DFT results

DFT (PBEsol) gives Pt$_2$Cu$_3$Ga$_2$ (R3m) (uniaxial [0001] strain of -1.5%) an electronic DOS in a window of about ±0.2 eV centered on the Fermi energy of 0.400 states/eV per atom, a strain energy of 2.044 meV/atom and a uniaxial stress (tension positive) of -3.182 GPa.
r²SCAN+rVV10 gives SrAg$_3$Al$_2$ (P6/mmm) (uniaxial [0001] strain of -3%) an electronic DOS in a window of about ±0.2 eV centered on the Fermi energy of 0.471 states/eV per atom and a uniaxial stress (tension positive) of -1.923 GPa.